Computed values

r2SCAN meta-GGA run on In2Ga4Bi in No. 10 finished: 5s-projected local density of states at the Fermi level per eV per indium atom = 0.098, 5p-projected local density of states at the Fermi level per eV per indium atom = 0.30, 4s-projected local density of states at the Fermi level per eV per gallium atom = 0.11, 4p-projected local density of states at the Fermi level per eV per gallium atom = 0.26, 6s-projected local density of states at the Fermi level per eV per bismuth atom = 0.047, 6p-projected local density of states at the Fermi level per eV per bismuth atom = 0.41
r2SCAN meta-GGA run on ScMnB4 in No. 191 finished: main component V_zz of the EFG tensor at Sc = 1.40 ×10²¹ V/m², electric field gradient asymmetry η at the scandium nucleus = 0.00, unsigned quadrupole coupling constant (QCC) of Sc = 7.46 MHz, frequency of the uppermost Sc NQR line = 1.60 MHz, main component V_zz of the EFG tensor at Mn = 1.48 ×10²¹ V/m², electric field gradient asymmetry η at the manganese nucleus = 0.00
r2SCAN+U run on Fr2RbFeF6 in No. 225 finished: magnetization = 0.29 T
r2SCAN+rVV10 run on CaGd2Po4 in No. 10 finished: theoretical electronic band gap = 0.76 eV
r2SCAN meta-GGA run on Na4PdU3N8 in No. 12 finished: ΔE_hull = 68 meV atom⁻¹, energy of cohesion = 4.86 eV per atom, ρ = 7.45 g/cc, formation energy with SOC = -0.960 eV per atom
r2SCAN meta-GGA run on Sr2Cu4Al5 in Fmmm finished: reflectance at 450 nm = 56 %, reflectance at 550 nm = 57 %, reflectance at 633 nm = 60 %, reflectance at 650 nm = 60 %
r2SCAN meta-GGA run on YIrSi2 in No. 63 finished: ε′(633 nm) = -2.9, absorptive part ε_2 of the complex permittivity for 633 nm light = 15
r2SCAN meta-GGA run on CaB2S3O13 in P21/m finished: V/N = 11.3 Å^3/atom
r2SCAN+rVV10 shifted to the HSE06 gap run on CrPS4 in C2/m finished: theoretical E_onset − E_g = 0.45 eV, E_onset (direct absorption, α = 10/μm) = 2.90 eV, direct absorption coefficient at 589 nm = 0.00 per μm, theoretical maximum power conversion efficiency of a 0.5 μm thick solar cell from direct absorption = 8.7 %
r2SCAN+rVV10 run on SrAu2SiSe4 in No. 23 finished: shear modulus = 10.6 GPa, elastic modulus = 28.9 GPa, Poisson's ratio ν = 0.36, ρ = 6.62 g/cc, K = 31.4 GPa, universal anisotropy = 2.0
r2SCAN meta-GGA run on Ba2Pt3CuGe4 in No. 115 finished: minimum Cu–Ge interatomic distance = 2.56 Å, minimum Pt–Ge interatomic distance = 2.56 Å, minimum Ba–Pt interatomic distance = 3.39 Å
r2SCAN+rVV10 run on C16H20Cl2CuN4O10 in No. 2 finished: ΔE_hull = 500 meV atom⁻¹, energy of cohesion = 4.44 eV per atom, ρ = 1.90 g/cc